Q: What does r²SCAN give for an O atom (bonded to 2 In, 1 Ga and 1 Zn; 3.61 Å from the defect) at interstitial H (charge -1; as a hydroxyl; nearest metals Ga at 2.4 Å, In at 2.5 Å, Ga at 2.8 Å, Ga at 2.9 Å and In at 3.0 Å) in amorphous mixed oxide of indium, gallium and zinc in the atomic proportions 1:2:1 (remark: not checked against measurements; a learned potential made the glass; it may ionize in a larger cell; metals trap two of the electrons, and in HSE06 such forms are almost never as stable as charge +1; includes a lasting rearrangement of the glass; without the cell's charged background, about 0.2 eV higher per unit of positive charge; with the core hole its sign may differ)?
A: The initial-state O 1s binding-energy shift (relative to its element's mean in the defect-free film) is -0.06 eV and the initial-state O 1s binding-energy shift (relative to the same atom without the defect) is -0.10 eV.

Task: estimate the rev-vdW-DF2 result for the reaction MoO(acac)2(OH)* + H* → MoO(acac)2* + H2O* on Mo(321) (acac: acetylacetonate) (remark: this method missed its lab check; a lower path, on which other bonds change too, may exist; only an estimate, as no saddle converged).
Answer: activation barrier from the separately adsorbed reactants 2.86 eV

Task: estimate the RPBE-D3//r2SCAN+rVV10 result for InMe3 adsorbed on amorphous Si3N4 with 4.3 NH2 and 4.3 NH per nm² (coverage 0.86 per nm², reacted: split into InC2H6 (on N) and CH3 (on Si), 1 In-C bond opened) (remark: not checked against measurements; one small patch, and a learned potential made the glass; the surface is metastable, as it has a lower form; other products may be lower).
Answer: reactive adsorption energy from the gas (negative if exothermic) -2.41 eV

Q: What does LAK on r2SCAN geometries give for an O atom (neighbours Zn at 1.98 Å (which has 5 O), Zn at 2.09 Å (4 O), In at 2.14 Å (4 O), In at 2.36 Å (3 O); 3.03 Å from the defect) at an O vacancy holding one H (charge -1; as H on metal; the missing O was bonded to 2 In, 1 Ga and 1 Zn; nearest metals Zn at 1.6 Å, Ga at 2.2 Å, In at 2.4 Å, Ga at 3.1 Å and In at 3.3 Å) in amorphous-phase InGaZnO4 (remark: such values missed their lab check; a learned potential made the glass; metals trap two of the electrons, and in HSE06 such forms are almost never as stable as charge +1)?
A: The quadrupole coupling C_Q of ¹⁷O is -4.14 MHz and the field-gradient asymmetry η is 0.56.

Task: estimate the rev-vdW-DF2//r2SCAN+rVV10 result for AlMe2(OiPr) adsorbed on hydroxylated bixbyite Y2O3(111), with 3.1 bridging OH per nm² (associative (non-dissociative) adsorption at 0.52 nm⁻²) (remark: not checked against measurements; counts from the monomer, though the vapour can be largely dimers).
Answer: adsorption energy (negative if bound) -3.10 eV

Task: estimate the GGA-PBEsol result for anatase TiO2 with 5 Zr for Ti in 8 formula units (one quasi-random cell, stress-free, space group P2, the ideal anatase cell's axes a ≤ b, single domain at 0 K and fixed strain) (remark: the same calculation in r2SCAN+rVV10 missed its lab check).
Answer: lowest principal static permittivity 19.0, middle principal static permittivity 27.9 and highest principal static permittivity 29.1

Task: estimate the ωB97X-D3(BJ) result for gaseous SiOF(OH)⁻ (doublet, anion of: fluoro(hydroxo)oxosilicon).
Answer: zero-point energy 0.536 eV, lowest harmonic wavenumber 216 cm-1 and highest harmonic wavenumber 3873 cm-1

Q: What does HSE06 (partly with r2SCAN force constants) + T-matrix and Boltzmann transport give for a P-on-Si substitution in 4H-SiC (space group P63mc, hexagonal) (polytype 4H, cubic (k) Si site, charge state +1, N_def = 1E20 cm^-3, carrier scattering of phonons omitted) (remark: the same calculation in r2SCAN missed its lab check on dopants that give free carriers; the defect's scattering is probably a little low)?
A: The mean phonon-defect scattering rate (2 THz) is 0.0042 ns⁻¹, the mean phonon-defect scattering rate (3 THz) is 0.022 ns⁻¹, the mean phonon-defect scattering rate (4 THz) is 0.072 ns⁻¹, the mean phonon-defect scattering rate (6 THz) is 0.49 ns⁻¹, the mean phonon-defect scattering rate (8 THz) is 2.8 ns⁻¹ and the mean phonon-defect scattering rate (12 THz) is 5.9 ns⁻¹.

Task: estimate the r2SCAN+rVV10 result for the reaction OH(surface) + 1/2 Br2(g) → Br(surface) + 1/2 O2(g) + 1/2 H2(g) on hydroxylated monoclinic ZrO2(-111), with 4.5 bridging OH per nm², after replacing 3.0 OH per nm² by Br (surface area of 1.33 nm² per cell) (remark: not checked against measurements).
Answer: mean reaction energy (from zero up to this coverage) 1.41 eV

Q: What does LAK on r2SCAN geometries give for an O atom (bonded to 1 In and 3 Zn; 3.63 Å from the defect) at an O vacancy (charge +2; the missing O was bonded to 1 In, 1 Ga and 1 Zn; nearest metals In at 2.3 Å, Zn at 2.5 Å, Ga at 2.7 Å, In at 3.4 Å and In at 3.5 Å) in amorphous mixed oxide of indium, gallium and zinc in the atomic proportions 1:1:4 (remark: such values missed their lab check; a learned potential made the glass)?
A: The quadrupole coupling C_Q of ¹⁷O is 2.85 MHz.

Task: estimate the RPBE//rev-vdW-DF2 result for CH3CHO on Ru(10-15) (remark: the same calculation in rev-vdW-DF2 missed its lab check).
Answer: adsorption energy (negative if bound) -0.88 eV and formation energy (against CH4(g), H2O(g) and H2(g)) 1.83 eV

Q: What does transition-state theory on rev-vdW-DF2//r2SCAN+rVV10 give for the reaction HfCpCl3 → Hf(C5H5)Cl2* + Cl* (HfCpCl3 = trichloro(cyclopentadienyl)hafnium) at a full inhibitor layer of aniline (bound by aniline → C6H6N* + ½ H2; 2.0 per nm²) on pristine W(110) (cell footprint 1.48 nm², gas pressure set to 10 Pa) (remark: not checked against measurements; from a constrained structure, not a true saddle; with estimated vibrations)?
A: The log10 of the rate constant of the reaction from the adsorbed state in s⁻¹ (250 °C) is 13.0.

Q: What does r²SCAN give for CuAl2 (θ phase) (211) twin boundary with Si on Al sites (substitutional at an Al site 3.0 Å from the GB plane, one solute per 0.74 nm²) (remark: not checked against measurements)?
A: The segregation energy from a substitutional site in bulk CuAl2 (negative if bound) is 0.02 eV.

Q: What does r2SCAN+rVV10 give for nickel cluster containing 5 atoms, supported on copper(100) (most stable structure located, not reacted with the substrate) (remark: this method missed its lab check)?
A: The binding energy per atom against isolated adatoms (positive if bound) is 0.59 eV, the energy per atom relative to the bulk metal is 0.84 eV, the binding energy per atom against free atoms (positive if bound) is 4.01 eV and the energy to split into adsorbed clusters of 3 and 2 atoms is 1.05 eV.

Q: What does r²SCAN give for C on Si's site next to interstitial Ni in diamond cubic Si (space group Fd-3m) (charge 0, Cs symmetry, local vibrational mode: the 3rd highest of 3 found about its light atoms) (remark: further local modes may be missing)?
A: The harmonic wavenumber is 595 cm-1, the harmonic wavenumber (64-site cell, one k-point) is 595 cm-1 and the harmonic wavenumber (¹³C in place of ¹²C at the defect's C) is 577 cm-1.

Task: estimate the rev-vdW-DF2 result for Si-terminated TaSi2(10-12) with additional Si adatoms on top (in-plane cell area 1.53 nm²) (remark: the surface itself rearranges).
Answer: work function (11.8 per nm²) 4.92 eV and mean Bader charge per adsorbate (11.8 per nm²) -0.04 e

Task: estimate the optB88-vdW//rev-vdW-DF2 result for c-CCHCHCHCH on IrAl(110) with mixed Al/Ir termination (remark: the same calculation in rev-vdW-DF2 missed its lab check).
Answer: formation energy (against CH4(g) and H2(g)) 5.77 eV

Task: estimate the RPBE result for a single Ir adatom on Ir(111) with 25% of the surface-layer atoms replaced by Mn (remark: the same calculation in r2SCAN+rVV10 missed its lab check on metal adatoms; the added element's arrangement is assumed).
Answer: adsorption energy from the free atom (negative if bound) -5.150 eV

Task: estimate the optB88-vdW//r2SCAN+rVV10 result for the reaction [C2H3O2]* + MoCl5 → Cl* + [C2H3O2]MoCl4* at a full inhibitor layer of acetic acid (bound by AcOH → C2H3O2* + ½ H2; 6.8 per nm²) on bare Co(0001) (1.47 nm² cell) (remark: not checked against measurements; a chelated product may be lower; a product has no bond to the surface, and might desorb).
Answer: reaction energy (from the separated reactants to the adsorbed products) -1.83 eV

Task: estimate the ωB97X-D3(BJ) result for gaseous Te(NH2)⁺ (triplet, cation of: amidotellurium) (remark: a ground state's spin is unsure).
Answer: Te-N distance 1.920 Å

Task: estimate the B2GP-PLYP-D3(BJ)//ωB97X-D3(BJ) result for e + CF3CH=CF2 → F + CF2CHCF2+ + 2e (dissociative ionization, gas phase) (parent molecule: 1,1,3,3,3-pentafluoropropene) (remark: this method's mean absolute error is over its lab check's limit).
Answer: thermochemical threshold energy at 0 K 12.33 eV

Q: What does r2SCAN+rVV10 give for Pca2₁ Hf0.75Zr0.25O2 (σ = 0, Hf24Zr8O64 SQS (one configuration), homogeneous P reversal through Pbcm, O anions traversing the metal planes) (remark: not checked against measurements)?
A: The switching barrier is 157.8 meV per formula unit and the spontaneous polarization (half the charge switched along c) is 67.8 μC/cm².

Q: What does PBEsol with a finer k-mesh on r2SCAN+rVV10 geometries give for a shorted metal/Ga0.67Sc0.33N/metal structure ((0001)-oriented wurtzite film, Ti(0001) electrodes) (8 cation layers thick, ordered alloy with zigzag minority-cation chains, hcp Ti strained to match the film, single domain) (remark: the same calculation in r2SCAN+rVV10 missed its lab check; an electrode reconstructed; an interface reacted; includes any change in the interface's bonding)?
A: The change in the electron barrier on polarization switching (pointing away from the electrode minus toward it) is -0.55 eV.

Q: What does ωB97M-V//PBE0-D3(BJ) give for the gas-phase reaction SiMe3(OMe) + H2O → SiMe3(OH) + MeOH (remark: not checked against measurements)?
A: The reaction enthalpy at 298 K is 4.5 kJ/mol, the Gibbs energy of reaction at 298 K and 1 bar is 0.0 kJ/mol, the Gibbs energy of reaction at 500 K and 1 bar is -4 kJ/mol and the Gibbs energy of reaction at 700 K and 1 bar is -9 kJ/mol.

Q: What does PBEsol on r2SCAN geometries give for Ni dissolved in TaN (space group P-6m2, hexagonal) (rich limits from the elemental reference phases or the onset of spontaneous vacancy formation, neglecting secondary compound phases) (remark: not checked against measurements)?
A: The equilibrium activation energy of diffusion as an interstitial, from its most stable site (Ta-rich) is 7.16 eV and the equilibrium activation energy of diffusion as an interstitial, from its most stable site (N-rich) is 9.83 eV.

Q: What does LAK on r2SCAN geometries give for an O atom (bonded to 3 Ga; 2.38 Å from the defect) at interstitial H (charge -1; as H on metal; nearest metals Ga at 1.5 Å, Ga at 2.9 Å, Ga at 2.9 Å, Ga at 3.0 Å and Ga at 3.0 Å) in amorphous-phase Ga2O3 (remark: such values missed their lab check; a learned potential made the glass; usually not the lowest form at this charge; includes a lasting rearrangement of the glass)?
A: The quadrupole coupling C_Q of ¹⁷O is 6.15 MHz.

Q: What does harmonic transition-state theory on optB88-vdW//rev-vdW-DF2 give for Al–CH3CH(CH2)CH3 bond cleavage in Al(CH3CH(CH2)CH3)2Cl* giving Al(CH3CH(CH2)CH3)Cl* + CH3CH(CH2)CH3* on the Al termination of RuAl(100) (remark: the same calculation in rev-vdW-DF2 missed its lab check on barriers)?
A: The log10 of the forward rate constant in s⁻¹ (200 °C) is 4.9, the log10 of the forward rate constant in s⁻¹ (300 °C) is 6.3, the log10 of the forward rate constant in s⁻¹ (400 °C) is 7.3, the log10 of the backward rate constant in s⁻¹ (300 °C, per site at unit coverages) is 7.7 and the log10 of the reaction probability per collision from the gas (300 °C) is 0.0.

Q: What does RPBE give for interstitial O (O_i) diffusion in MnP-type NiSi (space group Pnma, orthorhombic) (path: the lowest for long-range travel along one line) (remark: a rival form or path lies close; not checked against measurements)?
A: The lowest principal value of the saddle's elastic dipole less the ground state's orientation average (positive if it expands the crystal) is -7.2 eV, the middle principal value of the saddle's elastic dipole less the ground state's orientation average (positive if it expands the crystal) is -1.0 eV and the highest principal value of the saddle's elastic dipole less the ground state's orientation average (positive if it expands the crystal) is 4.2 eV.

Task: estimate the scalar-relativistic ωB97M-V result for a single gas-phase pair of neutral Mg and Hg atoms (lowest state found, impact parameter b = 0, vs. E_cm) (remark: not checked against measurements).
Answer: distance of closest approach (at 1 eV) 2.337 Å, distance of closest approach (at 3 eV) 2.013 Å, distance of closest approach (at 10 eV) 1.656 Å, distance of closest approach (at 30 eV) 1.352 Å, distance of closest approach (at 100 eV) 1.054 Å and distance of closest approach (at 300 eV) 0.799 Å

Q: What does ωB97M-V//ωB97X-D3(BJ) give for the gas-phase dissociative ionization e⁻ + GeCl2(NEt2) → GeCl(NEt2) + Cl⁺ + 2 e⁻ (remark: not checked against measurements)?
A: The thermochemical threshold energy at 0 K is 14.94 eV.

Q: What does r²SCAN give for an In atom (bonded to 6 O; 3.96 Å from the defect) at interstitial H (charge +1; as a hydroxyl; nearest metals In at 2.6 Å, Zn at 2.6 Å, In at 2.7 Å, In at 3.1 Å and In at 3.2 Å) in a-InZnO (In:Zn = 2:1) (remark: not checked against measurements; a learned potential made the glass; includes a lasting rearrangement of the glass; without the cell's charged background, about 0.2 eV higher per unit of positive charge; with the core hole its sign may differ)?
A: The initial-state In 1s binding-energy shift (relative to its element's mean in the defect-free film) is 0.16 eV and the initial-state In 1s binding-energy shift (relative to the same atom without the defect) is 0.19 eV.

Task: estimate the CCSD(T)//ωB97X-D3(BJ) result for gaseous Si2H5(NiPr2) (name: (diisopropylamino)disilane).
Answer: vertical ionization energy 7.86 eV and adiabatic ionization energy 7.55 eV